First-principles data

At the HSE06 hybrid DFT level, Se in place of Si at the interface of WSi2(110) on Si(001) (1.12×10¹⁴ per cm²) (remark: an idealized interface; the same calculation in r2SCAN failed its lab check) shows an n-type SBH modulation by the interfacial dopant, relative to the undoped contact of -0.09 eV.
According to a dielectric-dependent hybrid with spin–orbit coupling, a CaZrO$_{3}$/CaHfO$_{3}$ heterostructure on CaZrO$_{3}$(001) has a valence band offset E$_{v}$(first layer) − E$_{v}$(second layer) of -0.055 eV, a calculated band gap E$_{g}$ of the first layer of 6.155 eV and a calculated band gap E$_{g}$ of the second layer of 6.672 eV.
According to r2SCAN+rVV10 with HSE06 band edges, the GdNbO$_{4}$(110)/AlGaN$_{2}$(010) [wurtzite (10-10)] heterointerface (remark: 4f levels left out) has a valence band offset E$_{v}$(film) − E$_{v}$(substrate) of -1.34 eV and a conduction band offset E$_{c}$(film) − E$_{c}$(substrate) of -0.55 eV.
According to r2SCAN with HSE06 band edges, the interface between Hf$_{5}$Sn$_{3}$ and Ge(110) (remark: this method failed its lab check) has an n-type Schottky barrier of 0.48 eV and a p-type Schottky barrier of 0.17 eV.
At the r2SCAN+rVV10 level, CrO$_{2}$(110) on top of CuGaSe$_{2}$(101) shows a shortest film–substrate distance of 1.91 Å and an interface dipole potential step ΔV of 1.13 eV.
At the r2SCAN+rVV10 level, orthorhombic SrZrO$_{3}$(010) on top of Pt(100) (remark: this method missed its lab check) shows a bulk static dielectric constant of the film material along the film normal of 36.0 and a bulk high-frequency dielectric constant of the film material along the film normal of 4.25.
According to r2SCAN meta-GGA, amorphous Ta2Ti2O9 on 4H-SiC (remark: a learned potential made the glass) has an insulator density of 5.246 g cm⁻³ and an optical dielectric constant of the insulator of 4.205.
According to r2SCAN+rVV10 with HSE06 band edges, the Ca$_{2}$N/single-layer antimonene contact (remark: the sheet didn't stay whole; this method failed a lab check: a barrier's change between two contacts, against spectra) has an n-type Schottky barrier of 0.582 eV and a p-type Schottky barrier of 0.888 eV.
At the r2SCAN+rVV10 with HSE06 band edges level, WS$_{2}$(0001) covered by YPd$_{3}$(111) (remark: this method failed a lab check: a barrier's change between two metals on one substrate) shows an n-type Schottky barrier of 0.53 eV and a p-type Schottky barrier of 0.98 eV.
At the r2SCAN+rVV10 level, the Ni$_{2}$Si(210) (Co2Si structure)–W(110) interface shows a work of separation (WoS) of 4.79 J/m2, a min(W$_{sep}$, 2γ_metal) of 4.79 J/m2, an equilibrium wetting angle θ$_{eq}$ of 77 degrees and an interface distance d$_{int}$ of 1.89 Å.
At the r2SCAN+rVV10 level, bilayer Ni2SbTe2 (remark: this method failed a lab check: work of separation) shows an interlayer separation energy of 0.428 J/m2.
According to r2SCAN with HSE06 band edges, Cu3Se2 on Si(001) (remark: this method failed its lab check) has an n-type Schottky barrier of 0.70 eV and a p-type Schottky barrier of 0.42 eV.
At the a dielectric-dependent hybrid with spin–orbit coupling level, a PbHfO$_{3}$/SrSnO$_{3}$ heterostructure on LaScO$_{3}$(001) (remark: this method failed a lab check: barrier for electrons) shows a conduction band offset E$_{c}$(second layer) − E$_{c}$(first layer) of -0.648 eV.
According to r2SCAN+rVV10 with HSE06 band edges, the WSe$_{2}$(0001)/Na$_{2}$S(111) heterointerface has a valence band offset E$_{v}$(film) − E$_{v}$(substrate) of -0.16 eV and a conduction band offset E$_{c}$(film) − E$_{c}$(substrate) of -2.33 eV.
At the r2SCAN+rVV10 with HSE06 band edges level, the TiS$_{2}$(0001)/NaYS$_{2}$(0001) heterointerface shows a valence band offset E$_{v}$(film) − E$_{v}$(substrate) of -0.05 eV and a conduction band offset E$_{c}$(film) − E$_{c}$(substrate) of -2.62 eV.
At the HSE06 with spin–orbit coupling level, a GaN/InAlN (In content 25%) heterostructure on GaN(10−10) shows a calculated band gap E$_{g}$ of the first layer of 3.222 eV.
At the r2SCAN+rVV10 with HSE06 band edges level, the HfGeO$_{4}$(112) (scheelite structure)–Pd(111) interface shows an n-type Schottky barrier of 3.21 eV.
At the HSE06 hybrid DFT level, N-site C at the interface of HfN(111) with GaN(0001) (2.85×10¹⁴ per cm²) (remark: the cell has a built-in field; a lone dopant may differ; an idealized interface; the same calculation in r2SCAN failed its lab check on Si and Ge) shows an electron barrier height of 0.84 eV and a Schottky barrier height for holes of 2.36 eV.
At the r2SCAN meta-GGA level, amorphous Hf2Sc2O7 on 4H-SiC (remark: a learned potential made the glass) shows an insulator density of 6.481 g cm⁻³ and an optical dielectric constant of the insulator of 4.061.
According to HSE06 with spin–orbit coupling, a SiGe (Ge content 18.75%)/SiGe (Ge content 93.75%) heterostructure on Si$_{0.4375}$Ge$_{0.5625}$(001) has a conduction band offset E$_{c}$(second layer) − E$_{c}$(first layer) of 0.557 eV, a valence band offset E$_{v}$(first layer) − E$_{v}$(second layer) of -0.600 eV, a calculated band gap E$_{g}$ of the first layer of 0.806 eV and a calculated band gap E$_{g}$ of the second layer of 0.763 eV.
According to r2SCAN+rVV10, ZrSiS(001) on top of CaNb$_{2}$O$_{6}$(010) (remark: this method failed a lab check: work of separation) has a work of interfacial separation of 1.27 J/m2.
At the r2SCAN with hybrid band edges level, the GaN–a-Ta$_{0.6}$Sm$_{0.4}$O$_{2.1}$ interface (remark: a learned potential made the glass; this method failed a lab check: barrier for electrons; 4f levels left out) shows a conduction-band offset ΔE$_{c}$ (barrier for electrons) of 1.533 eV.
According to r2SCAN+rVV10 with HSE06 band edges, SrUO$_{4}$(01-12) covered by Zn(0001) (remark: this method failed a lab check: a barrier's change between two metals on one substrate) has an n-type Schottky barrier of 0.54 eV and a p-type Schottky barrier of 2.83 eV.
According to r2SCAN+rVV10 with HSE06 band edges, the ZnSe(110)/GaP(110) heterointerface (remark: this method missed its lab check) has a conduction band offset E$_{c}$(film) − E$_{c}$(substrate) of -0.35 eV.
According to r2SCAN+rVV10 with HSE06 band edges, the t-ZrO$_{2}$(101)/CaIr$_{2}$P$_{2}$(10-10) heterointerface has a valence band offset E$_{v}$(film) − E$_{v}$(substrate) of -4.42 eV and a conduction band offset E$_{c}$(film) − E$_{c}$(substrate) of 0.60 eV.
According to r2SCAN+rVV10, Th(111) on top of Cu$_{2}$O(111) (remark: this method failed a lab check: work of separation) has a work of interfacial separation of 4.65 J/m2.
At the r2SCAN+rVV10 level, Sm(0001) on top of ZrSe$_{3}$(001) shows a shortest film–substrate distance of 2.71 Å and an interface dipole potential step ΔV of -1.48 eV.
According to HSE06 with spin–orbit coupling, an In$_{0.5}$Ga$_{0.5}$As$_{0.9375}$P$_{0.0625}$/InAlAs (In content 25%) heterostructure on InP(110) has a conduction band offset E$_{c}$(second layer) − E$_{c}$(first layer) of 0.721 eV, a valence band offset E$_{v}$(first layer) − E$_{v}$(second layer) of 0.309 eV, a calculated band gap E$_{g}$ of the first layer of 0.683 eV and a calculated band gap E$_{g}$ of the second layer of 1.713 eV.
According to HSE06 with spin–orbit coupling, AlAs0.1875Sb0.8125/GaSb on GaSb(001) has a conduction band offset E$_{c}$(second layer) − E$_{c}$(first layer) of -0.318 eV, a valence band offset E$_{v}$(first layer) − E$_{v}$(second layer) of -0.534 eV, a calculated band gap E$_{g}$ of the first layer of 1.441 eV and a calculated band gap E$_{g}$ of the second layer of 0.589 eV.
According to r2SCAN+rVV10, I-4 Ni3P(110) on Fm-3m GeTe(100) (remark: this method failed a lab check: work of separation) has a work of interfacial separation of 1.47 J/m2.
According to HSE06 hybrid DFT, Ge on (001)-oriented Si$_{0.25}$Ge$_{0.75}$ with Se occupying Ge or Si lattice sites at the interface (1.59×10¹⁴ per cm²) (remark: the alloy is an ordered stand-in) has an impurity segregation energy (interface minus bulk Si$_{0.25}$Ge$_{0.75}$) of -0.07 eV, an energy of segregation from the germanium interior to the interface of -0.11 eV and an energy of transfer from bulk Si$_{0.25}$Ge$_{0.75}$ to bulk germanium of 0.04 eV.
At the r2SCAN+rVV10 level, BaZnOS(011) on top of hexagonal CdSe(11-20) shows a work of interfacial separation of 0.46 J/m2, a shortest film–substrate distance of 2.25 Å and an interface dipole potential step ΔV of -1.25 eV.